First-principles data

hafnium zirconate (HfZrO4) (No. 88), (110) surface plane, 5.4 Å thick layer; RPBE; IP 5.0 eV
cubic disilver oxide (No. 224), (111) surface plane, 5.4 Å thick layer; PBE+D4; IP 5.4 eV
W3S4Se2 (No. 8), sheet, 2-layer stack; r²SCAN+rVV10 (remark: doubtful); IP 5.8 eV
MoSTe, sheet; DFT-r2SCAN (remark: doubtful); IP 5.6 eV